Calculated properties

V₂In [I4/mmm, tetragonal], uniaxial strain ε = +1.5% along [001]
functional: DFT-PBEsol
density of states N(E) averaged over approximately E_F ± 0.2 eV: 0.706 states/eV per atom
Fermi velocity averaged over the Fermi surface: 3.489 10⁵ m/s
Drude ħω_p (rms average over x, y and z): 4.060 eV
intraband plasma frequency ω_p (E ∥ ab): 4.760 eV
product of resistivity and electron mean free path, averaged over directions: 12.27 10⁻¹⁶ Ω m²
ρ_0λ within the basal plane: 8.906 10⁻¹⁶ Ω m²

SiSO [I2₁2₁2₁, orthorhombic]
functional: DFT (r2SCAN)
remark: doubtful: the cell and its end members may not have kept one structure
mixing enthalpy with respect to I-42d SiS₂ and I-42d SiO₂: 97.98 meV/atom